DFT results

| formula | space group | theory | mass per unit volume [g/cc] | ΔE vs. competing phases [meV per atom] | crystal binding energy relative to isolated atoms [eV per atom] | DOS(E_F) [per eV per atom] |
|---|---|---|---|---|---|---|
| hexagonal N8Nb5Si2 | P-6m2 | r²SCAN | 6.23 | 71 | 6.56 | 0.22 |